Experimentally, CsF (Fm-3m) has a refractive index of 1.48 (at 390 nm). When rock-salt CsF (Fm-3m) is calculated with r2SCAN, of the electrons alone, at long wavelengths, the refraction index is 1.508 and the n$_{max}$ − n$_{min}$ is 0.000.

When AgBrCl$_{4}$ (I4/mcm) is calculated with r2SCAN+rVV10, the magnetization M is 0.0 μB/atom.

We ran PBEsol on La$_{2}$Ru$_{2}$I (lanthanum ruthenium iodide) (P6$_{3}$/mmc) and found that its volume per atom is 28 Å³/atom.

When Ba$_{2}$(IO$_{3}$)(OH)$_{3}$ (P31m) is calculated with r2SCAN+rVV10, the volume per atom is 14 Å³/atom.

When intermetallic ThAl$_{2}$ (P6$_{3}$/mmc) is calculated with r²SCAN, the width of the photon-energy range with indefinite permittivity is 0.00 eV, the CIELAB chroma C*$_{ab}$ is 0.00, the CIELAB lightness is 87, the red–green coordinate a* is 0.00, the b* component in CIE L*a*b* color space is 0.00 and the lowest principal plasma energy is 2.83 eV.

We ran LDA on BaMo3Te3 (P63/m) (compare: mixture) and found that its LDA equilibrium volume is 24.43 Å³/atom and its LDA-calculated formation enthalpy ΔH$_{f}$ at 0 K is -0.632 eV per atom.

When Li7Ba3Au2 (P-3m1) is calculated with r²SCAN, the magnetization M is 0.0 μB/atom.

We ran r²SCAN on Mg$_{3}$In$_{2}$N$_{4}$ (magnesium indium nitride) (C2) and found that its crystallographic density D$_{x}$ is 4.70 g/cm3, its formation energy with respect to competing phases is 172 meV per atom and its cohesive energy is 3.62 eV per atom.

We ran r2SCAN+rVV10 on intermetallic ThRuBe (P$\bar{6}$m2) and found that its ΔE$_{f}$ is -0.3 eV per atom.

When TlPbTe2Cl2 (P4mm) is calculated with r2SCAN+rVV10, the crystallographic density D$_{x}$ is 6.85 g/cm3, the formation energy with respect to competing phases is 43 meV per atom, the cohesive energy is 3.00 eV per atom and the DOS(E$_{F}$) is 0.15 per eV per atom.

When Mg$_{2}$IrH$_{6}$ (magnesium iridium hydride) (Fm$\bar{3}$m) is calculated with r²SCAN, the volume per atom is 8 Å³/atom.

When Mg(ClO$_{2}$)$_{2}$ (P2$_{1}$) is calculated with r2SCAN+rVV10, the crystallographic density D$_{x}$ is 2.67 g/cm3 and the cohesive energy is 3.00 eV per atom.

We ran r²SCAN on Ba2CuPdF2 (R3m) and found that its ΔE$_{f}$ is -2.2 eV per atom.

When Ba$_{2}$PtH$_{2}$S (P$\bar{6}$m2) is calculated with r²SCAN, the ΔE$_{f}$ is -1.2 eV per atom.

When Ba2ZnTeO6 (Fm-3m) is calculated with r2SCAN, averaged at 300 K, the average hole effective mass is 2.21 mₑ.

When intermetallic K$_{2}$CaHg (Pbcm) is calculated with r2SCAN+rVV10, the crystallographic density D$_{x}$ is 2.61 g/cm3, the formation energy with respect to competing phases is 103 meV per atom, the cohesive energy is 1.40 eV per atom and the DOS(E$_{F}$) is 0.75 per eV per atom.